DFT results

In2PCl in R3m; PBE+D3(BJ); energy of formation -0.3 eV per atom
orthorhombic InAlPSb in Pmm2, #25, biaxial ε∥ = -0.75%, (010) plane; SevenNet-l3i5+D3(BJ) (machine-learned potential); energy relative to the unstrained cell 1.070 meV/atom; mean in-plane stress, positive in tension -0.845 GPa
trigonal Mg2Cd2HgS5 in P3m1, #156; PET-OMat-S (machine-learned potential); energy of formation -0.8 eV per atom
InNbO4 in Cmmm, -1% biaxial strain in the (001) plane; MS2; calculated smallest direct gap 2.494 eV
HfTaVC3 in C2/c; PBE; volume 11 Å³ per atom
macedonite (lead titanate), +1.6% biaxial (110) strain at constant perpendicular cell length; LDA; hole mass (harmonic mean over directions) 0.467 m_e; energy relative to the unstrained cell 5.085 meV/atom; mean in-plane stress, positive in tension 4.048 GPa
SiGe in P3m1, at 4 GPa; GFN1-xTB (tight binding); lowest optical phonon at the zone centre (negative if imaginary) 43.95 cm⁻¹
TaTiN2 in Imm2; PBE; elastic Debye temperature 653.7 K
AlB5N6 in P-6m2; rVV10; energy of formation -0.8 eV per atom
rhombohedral SnSi7C8 in R3m, #160; PBEsol+D3 (remark: doubtful: it includes the strain energy of another functional's geometry); energy of formation 0.0 eV per atom
tetragonal Pb2Al in I4/mmm, #139; PET-OMat-S (machine-learned potential); lowest optical phonon at the zone centre (negative if imaginary) 38.43 cm⁻¹
FeCoPtNi in Pmmm; PBE; density of states within about 0.2 eV of the Fermi level 0.679 states/eV per atom; spin polarisation near the Fermi level -41.12 %; largest spin moment on one atom 2.837 μB
monoclinic Bi4Sb2Te9 in C2/m, #12, biaxial ε∥ = +1.5%, (001) plane; PBE+D3(BJ); energy relative to the unstrained cell 2.913 meV/atom; mean in-plane stress, positive in tension 0.933 GPa
tetragonal FeNi3ZnAl3 in P4mm, #99; LDA; density of states within about 0.2 eV of the Fermi level 0.570 states/eV per atom
trigonal InAl2P3 in P3m1, #156; GW (G₀W₀@PBE); calculated band gap 1.9 eV
orthorhombic AuCuSn8 in C222, #21; PBE; energy of formation 0.0 eV per atom
tetragonal SiAl7 in P4/mmm, #123; PBEsol; bulk modulus 83 GPa
tetragonal PtPdAu6 in P4/mmm, #123, +2.4% biaxial (001) strain at constant perpendicular cell length; PBE (remark: doubtful); energy relative to the unstrained cell 18.06 meV/atom
monoclinic CSi11 in C2, #5; LDA (remark: doubtful: the gap is so narrow that the bands may be inverted); hole mass (harmonic mean over directions) 0.245 m_e
tetragonal zinc oxide in P4_2/mnm, #136; PBE+D3(BJ); energy relative to the wurtzite structure 33.54 meV/atom
orthorhombic GeSiO4 in Cmmm, #65, +2.4% [100] uniaxial strain; r2SCAN; volume 9 Å³ per atom
InGaO3 in R3c, -0.8% biaxial strain in the (11-20) plane; r2SCAN; energy relative to the unstrained cell 1.495 meV/atom; mean in-plane stress, positive in tension -2.509 GPa
orthorhombic W2PtNi in Pmmm, #47; PBE; lowest optical phonon at the zone centre (negative if imaginary) 81.94 cm⁻¹
orthorhombic Ga2BP3 in Imm2, #44, biaxial ε∥ = +3%, (001) plane; PBEsol; longest distance from Ga to its first shell of neighbours 2.382 Å; strain normal to the (001) plane -2.249 %
trigonal In6P2NAs3 in P31m, #157; MACE-MPA-0 (machine-learned potential); lowest optical phonon at the zone centre (negative if imaginary) 50.49 cm⁻¹
trigonal Cd5HgS3Se3 in P3m1, #156; r2SCAN; elastic Debye temperature 187.6 K
rhombohedral Na2TaNbO6 in R-3, #148; PBEsol; energy of formation -2.6 eV per atom
monoclinic AuHgPbAs2 in Cm, #8, lattice fixed to that of AuHgPbP2; PBEsol; density of states within about 0.2 eV of the Fermi level 0.341 states/eV per atom
SrTi2B2O7 in R32; MACE-MPA-0+D3(BJ) (machine-learned potential); lowest optical phonon at the zone centre (negative if imaginary) 33.69 cm⁻¹
rhombohedral Pb3NbPO8 in R3m, #160; rev-vdW-DF2; density 7.455 g/cm³; mean distance to the nearest neighbour 1.868 Å; lattice constant a 5.754 Å; lattice constant c 20.35 Å; mean distance from the Nb site to its 4 nearest neighbours 1.843 Å
CdMnSe2 in R-3m, -1.5% uniaxial strain along [0001]; PBE; density of states within about 0.4 eV of the Fermi level 0.139 states/eV per atom; largest spin moment on one atom 4.255 μB; energy relative to the unstrained cell 1.122 meV/atom; uniaxial stress, positive in tension -1.094 GPa
monoclinic TaW3Ag in Cm, #8, +2% uniaxial deformation along [001], cell otherwise fixed; r2SCAN; energy relative to the unstrained cell 8.332 meV/atom; uniaxial stress, positive in tension 7.829 GPa